Calculated properties

We ran PBE on a (010)-oriented surface of CdHgZnTe3 (cadmium mercury zinc telluride) (space group Cm, #8) (thickness t = 9.2 Å) and found that its ionization energy is 5.16 eV.
When a (11-20)-oriented surface of LiMgH3 (lithium magnesium hydride) (space group R3c, #161) (thickness t = 5.0 Å) is calculated with HSE06, the ionization energy is 5.87 eV.
We ran HSE06 on neutral Se_S in a sheet of HfSSe (36-atom supercell) and found that its ionization energy is 6.34 eV.
When a sheet of MoSeTe (space group P63mc) (1 layer) is calculated with rev-vdW-DF2 (remark: doubtful), the ionization energy is 5.00 eV.
We ran HSE06 on the (100) surface of Li2VAlO4 (space group Pmmn) (10.1 Å film) and found that its ionization energy is 4.38 eV.
When the (100) surface of SiGe (space group Iba2) (10.2 Å film, hydrogen-capped) is calculated with r2SCAN, the ionization energy is 4.30 eV.
When a (11-20)-oriented surface of ordered Sn0.25Ge0.75 (space group R3m, #160) (8.3 Å thick hydrogen-passivated film) is calculated with PBE, the ionization energy is 4.46 eV.
We ran PBE on a (010)-oriented surface of CaMgF4 (calcium magnesium fluoride) (space group Cmmm, #65) (thickness t = 14.3 Å) and found that its ionization energy is 8.26 eV.
We ran PBEsol on the (11-20) surface of CaZn2Sb2 (space group P-3m1) (4.5 Å film) and found that its ionization energy is 4.62 eV.
When the (10-10) surface of wurtzite CuCl (space group P63mc) (16.6 Å film) is calculated with r2SCAN, the ionization energy is 5.30 eV.
When a 2D sheet of monoclinic indium(II) selenide (number of layers: 4) is calculated with PBE+D3(BJ), the ionization energy is 5.42 eV.
When a (110)-oriented surface of ferroelectric sodium nitrite (thickness t = 6.1 Å) is calculated with HSE06@PBE, the ionization energy is 7.06 eV.